Simulation summary

An isolated [110] wire in vacuum, 0.6 nm in diameter, of TaAs (tantalum monoarsenide) (space group I41md, no. 109) (wire stoichiometry Ta4As4, 8 atoms in the 1D unit cell) was studied in PBEsol on rescaled r2SCAN geometries (remark: partly reconstructed from the ideal cut), where its density of states at the Fermi level equals 0.340 states/(eV atom).
Within LDA on PBEsol geometries, randomly located nickel vacancy defects (V_Ni) in NiSi2 (nickel disilicide) (space group Fm-3m, no. 225) (17% of Ni sites, equivalent to 5.8 per 100 total lattice sites) is found to have a density of states at the Fermi level of 0.31 states/(eV atom).
Anti-site disordering in PtSi (platinum monosilicide) (space group Pnma, no. 62) (degree of long-range order η = 0.76, 1 for perfect order, 0 for a random alloy) was studied in LDA on PBEsol geometries (remark: the perfect host distorts too; the lattice partly rebuilt itself on relaxing; a cell changed shape, which a film might not allow), where its density of states at the Fermi level equals 0.27 states/(eV atom) and its ΔE per atom with respect to the ideal crystal equals 0.167 eV per atom.
An unsupported (100) film with a thickness of 0.63 nm, made of Mo (molybdenum) (space group Im-3m, no. 229) (4-atomic-layer slab, ordered N adsorption on the top side at a coverage of 10.1 × 10¹⁴ atoms/cm²) was studied in PBEsol on rescaled r2SCAN geometries (remark: functionals differ widely on its moments), where its density of states at the Fermi energy per conductor atom equals 1.49 states/(eV atom).
Within LDA on PBEsol geometries, randomly distributed O interstitials in Cu (copper) (space group Fm-3m, no. 225) (c = 12.0/100 per lattice site) is found to have a density of states at the Fermi level of 0.29 states/(eV atom).
amorphous TaSi2 (melt-quenched) was studied in PBEsol (remark: a learned potential made the glass), where its density of states at the Fermi level equals 0.40 states/(eV atom) and its energy above the P6222 crystal equals 0.404 eV/atom.
Within PBEsol on rescaled r2SCAN geometries, a free-standing 1.55 nm diameter [110] nanowire of Al3Sc (space group Pm-3m) (64 atoms per repeat, as Al48Sc16) is found to have a density of states at the Fermi level of 0.489 states/(eV atom).
An isolated [10-10] wire in vacuum, 1.15 nm in diameter, of Ru (elemental ruthenium) (space group P63/mmc, no. 194) (36 atoms per unit cell) was studied in RPBE on rescaled r2SCAN geometries (remark: functionals differ widely on its moments), where its density of states at the Fermi level equals 1.32 states/(eV atom).
Randomly located aluminum vacancy defects (V_Al) in intermetallic Al5W (space group P6322, no. 182) (8% of Al sites, equivalent to 6.2 per 100 total lattice sites) was studied in PBEsol (remark: many defects may have changed form on relaxing), where its density of states at the Fermi level equals 0.38 states/(eV atom).
Randomly placed P atoms on Si sites in CoSi2 (space group Fm-3m) (12.1 per 100 lattice sites, or 18% of the Si sites) was studied in LDA on PBEsol geometries, where its density of states at the Fermi level equals 0.29 states/(eV atom).
Randomly distributed N interstitials in RhAl (rhodium aluminide) (space group Pm-3m, no. 221) (c = 6.1/100 per lattice site) was studied in PBEsol (remark: a cell changed shape, which a film might not allow; not fully relaxed), where its density of states at the Fermi level equals 0.33 states/(eV atom).
Within LDA on PBEsol geometries, randomly placed Hf atoms on Si sites in Hf2Si (space group I4/mcm) (6.2 per 100 lattice sites, or 19% of the Si sites) is found to have a density of states at the Fermi level of 0.61 states/(eV atom).
Randomly placed Ni vacancies in Ni5Al3 (space group Cmmm) (6.2 per 100 lattice sites, or 10% of the Ni sites) was studied in r2SCAN on PBEsol geometries (remark: a cell changed shape, which a film might not allow), where its density of states at the Fermi level equals 0.47 states/(eV atom).
An unsupported (11-20) film with a thickness of 0.73 nm, made of WC (tungsten monocarbide) (space group P-6m2, no. 187) (thickness of 5 atomic planes) was studied in r2SCAN (remark: magnetic here, unlike the bulk, perhaps spuriously; functionals differ widely on its moments), where its density of states at the Fermi level equals 0.253 states/(eV atom).
An unsupported (112) film with a thickness of 0.65 nm, made of TaP (tantalum monophosphide) (space group I41md, no. 109) (thickness: 6 atomic layers, surfaces: nonequivalent, top termination: Ta) was studied in r2SCAN (remark: magnetic here, unlike the bulk, perhaps spuriously; functionals differ widely on its moments), where its density of states at the Fermi level equals 0.465 states/(eV atom).
Within PBEsol, randomly placed Cl atoms on N sites in Mo2N (space group I41/amd) (12.0 per 100 lattice sites, or 36% of the N sites) (remark: the perfect host distorts too; even the perfect host changes shape in PBEsol, so it may not keep this structure; the lattice partly rebuilt itself on relaxing; a cell changed shape, which a film might not allow; not fully relaxed) is found to have a density of states at the Fermi level of 0.61 states/(eV atom).